Calculated properties

Within G0W0+BSE, Ge2ZrSnO6 in P4/mmm, no. 123 is found to have a median energy of the optical transitions of 4.313 eV.
Within MGGAC, Ag2HfTeO6 in R3, no. 146 is found to have a median energy of the optical transitions of 8.953 eV.
Within r²SCAN, TlVF8 in Amm2, no. 38 is found to have a median energy of the optical transitions of 6.257 eV.
Zr2PtS6 in P-31m was studied in mBJ, where its median energy of the optical transitions equals 4.189 eV.
CsBrI6 in R-3m, no. 166 was studied in GGA-PBEsol, where its median energy of the optical transitions equals 2.487 eV.
LaLuAl2O6 in P-3m1, no. 164 was studied in GGA-PBEsol, where its median energy of the optical transitions equals 9.601 eV.
Ge3SeTe2 in I4/mmm, no. 139 was studied in GW (G0W0 from HSE06), where its median energy of the optical transitions equals 1.316 eV.
gallium antimonate (GaSbO4) in P2/c, no. 13 was studied in LAK, where its median energy of the optical transitions equals 10.36 eV.
Within HSE06+D3(BJ), InBiSb2S3Te3 in Pm is found to have a median energy of the optical transitions of 2.678 eV.
Within DFT-LDA, bismuth selenobromide (BiSeBr) in P21/m, no. 11 is found to have a median energy of the optical transitions of 3.563 eV.
Cu2ZnGeS4 in Ama2 (-3% biaxial strain in the (001) plane, other dimensions held) was studied in GGA-PBEsol, where its median energy of the optical transitions equals 4.285 eV, its energy relative to the unstrained cell equals 21.25 meV/atom and its mean in-plane stress, positive in tension equals -6.432 GPa.
magnesium telluride (MgTe) in Fm-3m, no. 225 (uniaxial [001] strain of +1%) was studied in DFT-LDA, where its median energy of the optical transitions equals 4.258 eV, its energy relative to the unstrained cell equals 0.710 meV/atom and its uniaxial stress, positive in tension equals 0.906 GPa.
Within GAM, silver tetracyanoborate (AgBC4N4) in P-43m, no. 215 (under biaxial strain of -1.6% in the (001) plane) is found to have a median energy of the optical transitions of 7.747 eV, an energy relative to the unstrained cell of 0.205 meV/atom and a mean in-plane stress, positive in tension of -0.110 GPa.
Within HSE06+BSE, Rb3CoH6 in Fm-3m is found to have a median energy of the optical transitions of 7.349 eV.
MoO3-II in P21/m (+4.5% shear strain between [100] and [010]) was studied in EV93, where its median energy of the optical transitions equals 5.408 eV.
Within r2SCAN+rVV10, H2Ca2O3 in P-3m1 (+0.8% uniaxial strain along [11-20]) is found to have a median energy of the optical transitions of 10.41 eV, an energy relative to the unstrained cell of 0.195 meV/atom and a uniaxial stress, positive in tension of 0.947 GPa.